DFT results

a free-standing (100) film of 6 cation layers cut from non-polar orthorhombic (Pbcn) ZrO2, indexed on a 5.0 × 5.6 × 5.2 Å cell, at -1.5% biaxial strain, bare
functional: r2SCAN+rVV10
remark: this method missed its lab check; the Pbcn crystal isn't quite a minimum; the film left that phase as it relaxed, and what it became depends on the search
surface relaxation of the metal-layer spacing d_1,2 compared with the bulk crystal (first layer outermost, mean of both surfaces): -12.0 %
surface relaxation of the metal-layer spacing d_2,3 compared with the bulk crystal (first layer outermost, mean of both surfaces): 10.3 %
surface relaxation of the metal-layer spacing d_3,4 compared with the bulk crystal (first layer outermost, mean of both surfaces): -10.2 %

free-standing (010) slab of polar orthorhombic (Pca21) Hf0.5Zr0.5O2 with 6 cation layers, polar axis c, Hf and Zr in alternate planes, with 2 HCl taken up on each face per 27 Å² cell
functional: r2SCAN+rVV10
remark: not checked against measurements
surface relaxation of the metal-layer spacing d_1,2 compared with the bulk crystal (first layer outermost, mean of both surfaces): -1.9 %
surface relaxation of the metal-layer spacing d_2,3 compared with the bulk crystal (first layer outermost, mean of both surfaces): 0.0 %
surface relaxation of the metal-layer spacing d_3,4 compared with the bulk crystal (first layer outermost, mean of both surfaces): -0.5 %

T-phase (P42/nmc) HfO2 (101) film with 2 layers of metal ions and vacuum on both sides, indexed on a 3.6 × 3.6 × 5.2 Å cell, in-plane lattice relaxed, with areas as cut, bare
functional: r2SCAN+rVV10
remark: this method missed its lab check; the film left that phase as it relaxed, and what it became depends on the search
surface relaxation of the metal-layer spacing d_1,2 compared with the bulk crystal (first layer outermost, mean of both surfaces): 4.0 %